Simulation summary

1. TaPd₉In₂ [P4/mmm]: r2SCAN meta-GGA formation energy -0.53 eV/atom
2. TlMnBr₂Cl [P4/mmm]: r2SCAN+U+rVV10 formation energy -1.23 eV/atom
3. Ru₂Ir [Pnma]: r2SCAN meta-GGA formation energy -0.06 eV/atom
4. Hf₃RhPd₂Al₃ [P6̄2m]: r2SCAN meta-GGA formation energy -0.80 eV/atom